Calculations on As2 Br1 Cl1 Mg4 (No. 10) with PBE+D3 yield a mixing enthalpy with respect to R$\bar{3}$m Mg$_{2}$AsBr and R$\bar{3}$m Mg$_{2}$AsCl of 3.426 meV per atom.